DFT results

[DFT (r2SCAN)] WCrO6 [P4mm] (remark: doubtful: it includes the strain energy of another functional's geometry): formation energy from the elements = -1.77 eV per atom